Simulation summary

PET-MAD-S 1.6 (machine-learned potential) run on SnSi₃ in R3m, rhombohedral finished: E_form = 0.14 eV atom⁻¹
LAK run on Be₂ZnCu₃ in P-3m1, trigonal (remark: doubtful: it includes the strain energy of another functional's geometry) finished: E_form = 0.00 eV atom⁻¹
PET-OMAD-S (machine-learned potential) run on ScAlN2 in P3m1 finished: E_form = -1.55 eV atom⁻¹
PBEsol run on Nb₂CSn MAX phase finished: E_form = -0.54 eV atom⁻¹
PBEsol run on In₂NP in P-4m2, tetragonal finished: E_form = 0.03 eV atom⁻¹
PBEsol run on TiWRuNi in F-43m finished: E_form = -0.09 eV atom⁻¹
PBEsol run on tungsten phosphide in P6₃/mmc, hexagonal finished: E_form = -0.43 eV atom⁻¹
PBEsol run on YP₆ in Pm-3m, cubic finished: E_form = 0.86 eV atom⁻¹
PBE run on HfSiC₂ in R3m, rhombohedral finished: E_form = -0.06 eV atom⁻¹
PBEsol run on K₄ZnP₂ in R-3m, rhombohedral finished: E_form = -0.38 eV atom⁻¹
LDA run on TlSe-type thallium indium diselenide finished: E_form = -0.47 eV atom⁻¹
MS2 run on HfTaC₂ in P-6m2, hexagonal (remark: doubtful: it includes the strain energy of another functional's geometry) finished: E_form = -0.52 eV atom⁻¹
PBEsol run on TaWMoC₂ in R3m, rhombohedral finished: E_form = -0.17 eV atom⁻¹
PET-OMAD-S (machine-learned potential) run on defect chalcopyrite cadmium aluminum selenide finished: E_form = -0.77 eV atom⁻¹
r2SCAN run on CsAu3S2 in P-3m1 finished: E_form = -0.58 eV atom⁻¹
PBEsol run on SiRuGe in P4/nmm, tetragonal finished: E_form = -0.35 eV atom⁻¹
r2SCAN run on ScIrSi₃ in I4mm, tetragonal finished: E_form = -0.66 eV atom⁻¹
PET-OMat-S (machine-learned potential) run on NiAgRu₂ in I4/mmm, tetragonal finished: E_form = 0.51 eV atom⁻¹
PBEsol run on TiTaNb2 in P4mm finished: E_form = 0.03 eV atom⁻¹
LDA run on TaCo₂Al in P4/mmm, tetragonal finished: E_form = -0.43 eV atom⁻¹
PBEsol run on VMoC in P3m1, trigonal finished: E_form = -0.38 eV atom⁻¹
PBE run on ScInN₂ in R3m, rhombohedral finished: E_form = -0.74 eV atom⁻¹
LDA run on HfPd2Li in Fm-3m finished: E_form = -0.64 eV atom⁻¹
revPBE run on MoCoAgCu in F-43m, cubic (remark: doubtful: it includes the strain energy of another functional's geometry) finished: E_form = 0.49 eV atom⁻¹